Simulation summary

Formula, Space group, Case, Method, Remark, Result
FeZnPb2O6, R3, uniaxial strain ∥ [0001]: +1.5%, PBEsol+DMFT, -, largest lasting magnetic moment of any d shell in the paramagnetic regime 4.636 μ_B; largest equal-time local magnetic moment of any d shell 4.676 μ_B
BaVCoP2, I-4m2, under 1.5 GPa, PBEsol+DMFT, -, largest lasting magnetic moment of any d shell in the paramagnetic regime 0.648 μ_B; largest equal-time local magnetic moment of any d shell 1.966 μ_B; mass enhancement factor 1.605
Co2NiAl3, P4/mmm, -, PBEsol+DMFT, -, largest lasting magnetic moment of any d shell in the paramagnetic regime 0.204 μ_B; largest equal-time local magnetic moment of any d shell 1.323 μ_B; mass enhancement factor 1.400
Co7Pd, P-6m2, -, PBEsol+DMFT, -, largest lasting magnetic moment of any d shell in the paramagnetic regime 0.892 μ_B; largest equal-time local magnetic moment of any d shell 1.654 μ_B; mass enhancement factor 2.351
Mn2TiS4, Cm, -, PBEsol+DMFT, -, largest lasting magnetic moment of any d shell in the paramagnetic regime 4.338 μ_B; largest equal-time local magnetic moment of any d shell 4.402 μ_B
La2MnFeO6, R-3, -, PBEsol+DMFT, -, largest lasting magnetic moment of any d shell in the paramagnetic regime 3.699 μ_B; largest equal-time local magnetic moment of any d shell 3.741 μ_B
PtNi2Al4, R-3m, -, PBEsol+DMFT, -, largest lasting magnetic moment of any d shell in the paramagnetic regime 0.031 μ_B; largest equal-time local magnetic moment of any d shell 0.934 μ_B; mass enhancement factor 1.060
TiW4, I4/m, -, PBEsol+DMFT, -, largest lasting magnetic moment of any d shell in the paramagnetic regime 0.090 μ_B; largest equal-time local magnetic moment of any d shell 1.588 μ_B; mass enhancement factor 1.038
LaCrN2, P3121, -, PBEsol+DMFT, -, largest lasting magnetic moment of any d shell in the paramagnetic regime 0.642 μ_B; largest equal-time local magnetic moment of any d shell 2.025 μ_B; mass enhancement factor 1.547
CoPSiO, Pmc21, -, PBEsol+DMFT, -, largest lasting magnetic moment of any d shell in the paramagnetic regime 1.494 μ_B; largest equal-time local magnetic moment of any d shell 1.754 μ_B
Nb5Mn4Ru, P4/mmm, -, PBEsol+DMFT, -, largest lasting magnetic moment of any d shell in the paramagnetic regime 0.189 μ_B; largest equal-time local magnetic moment of any d shell 1.831 μ_B; mass enhancement factor 1.228
CoNi4, R-3m, +1.2% uniaxial strain along [0001], PBEsol+DMFT, -, largest lasting magnetic moment of any d shell in the paramagnetic regime 0.946 μ_B; largest equal-time local magnetic moment of any d shell 1.655 μ_B; mass enhancement factor 2.259
Sc4CoAu2Ga, R-3m, -, PBEsol+DMFT, -, largest lasting magnetic moment of any d shell in the paramagnetic regime 0.288 μ_B; largest equal-time local magnetic moment of any d shell 1.472 μ_B; mass enhancement factor 1.119
fcc Mo, -, -, PBEsol+DMFT, -, largest lasting magnetic moment of any d shell in the paramagnetic regime 0.125 μ_B; largest equal-time local magnetic moment of any d shell 1.775 μ_B; mass enhancement factor 1.132
Cu2VGaO4, P-6m2, same cell size and shape as Cu2AlGaO4, PBEsol+DMFT, -, largest lasting magnetic moment of any d shell in the paramagnetic regime 1.731 μ_B; largest equal-time local magnetic moment of any d shell 2.110 μ_B; mass enhancement factor 4.592
Ba2ScFeO6, Fm-3m, -, PBEsol+DMFT, -, largest lasting magnetic moment of any d shell in the paramagnetic regime 2.918 μ_B; largest equal-time local magnetic moment of any d shell 3.178 μ_B
Fe3Ni, Immm, -, PBEsol+DMFT, -, largest lasting magnetic moment of any d shell in the paramagnetic regime 1.948 μ_B; largest equal-time local magnetic moment of any d shell 2.429 μ_B
MnCu4S5, I-4, -1% biaxial strain parallel to (001), PBEsol+DMFT, -, largest lasting magnetic moment of any d shell in the paramagnetic regime 1.450 μ_B; largest equal-time local magnetic moment of any d shell 2.404 μ_B; mass enhancement factor 2.693
IrCoNi2Al4, Amm2, -, PBEsol+DMFT, -, largest lasting magnetic moment of any d shell in the paramagnetic regime 0.269 μ_B; largest equal-time local magnetic moment of any d shell 1.339 μ_B; mass enhancement factor 1.314
Ru4IrCoSi2, P-4m2, same cell size and shape as Fe4IrCoSi2, PBEsol+DMFT, -, largest lasting magnetic moment of any d shell in the paramagnetic regime 0.821 μ_B; largest equal-time local magnetic moment of any d shell 1.548 μ_B; mass enhancement factor 1.744
CrPt6As, P4/mmm, -, PBEsol+DMFT, -, largest lasting magnetic moment of any d shell in the paramagnetic regime 3.898 μ_B; largest equal-time local magnetic moment of any d shell 4.054 μ_B
W2Cr3N5, P-6m2, -, PBEsol+DMFT, -, largest lasting magnetic moment of any d shell in the paramagnetic regime 1.729 μ_B; largest equal-time local magnetic moment of any d shell 2.542 μ_B; mass enhancement factor 2.056
Ruddlesden–Popper Sr3V2O7, -, "uniaxial ε_[100] = +3.6%, ε_⊥ = 0", PBEsol+DMFT, -, largest lasting magnetic moment of any d shell in the paramagnetic regime 0.567 μ_B; largest equal-time local magnetic moment of any d shell 1.585 μ_B; mass enhancement factor 1.843
Ru4Ag2CuNi5, Cm, "Cm-type order, 33% pairs of dissimilar atoms", PBEsol+DMFT, -, largest lasting magnetic moment of any d shell in the paramagnetic regime 0.560 μ_B; largest equal-time local magnetic moment of any d shell 1.637 μ_B; mass enhancement factor 1.658
NiGe3S2Te2, R-3m, same cell size and shape as SnGe3S2Te2, PBEsol+DMFT, -, largest lasting magnetic moment of any d shell in the paramagnetic regime 0.741 μ_B; largest equal-time local magnetic moment of any d shell 1.043 μ_B; mass enhancement factor 1.865
LiCrS2, P-3m1, -, PBEsol+DMFT, not the ground state, largest lasting magnetic moment of any d shell in the paramagnetic regime 3.042 μ_B; largest equal-time local magnetic moment of any d shell 3.256 μ_B
Fe4PdAl5, P4/mmm, -, PBEsol+DMFT, -, largest lasting magnetic moment of any d shell in the paramagnetic regime 0.673 μ_B; largest equal-time local magnetic moment of any d shell 1.762 μ_B; mass enhancement factor 1.657
Cs2PdTeO6, P-3m1, -, PBEsol+DMFT, -, largest lasting magnetic moment of any d shell in the paramagnetic regime 0.000 μ_B; largest equal-time local magnetic moment of any d shell 1.110 μ_B
Fe6GaGe, P-6m2, -1% biaxial strain parallel to (0001), PBEsol+DMFT, -, largest lasting magnetic moment of any d shell in the paramagnetic regime 1.579 μ_B; largest equal-time local magnetic moment of any d shell 2.240 μ_B; mass enhancement factor 4.036
Cs2Rh2NiS4, Fmmm, -, PBEsol+DMFT, -, largest lasting magnetic moment of any d shell in the paramagnetic regime 0.533 μ_B; largest equal-time local magnetic moment of any d shell 1.255 μ_B
Ca2CoCuN2, Pmmm, -, PBEsol+DMFT, -, largest lasting magnetic moment of any d shell in the paramagnetic regime 1.659 μ_B; largest equal-time local magnetic moment of any d shell 1.921 μ_B
AlB2-type TiB2, -, -, PBEsol+DMFT, -, largest lasting magnetic moment of any d shell in the paramagnetic regime 0.046 μ_B; largest equal-time local magnetic moment of any d shell 1.552 μ_B; mass enhancement factor 1.085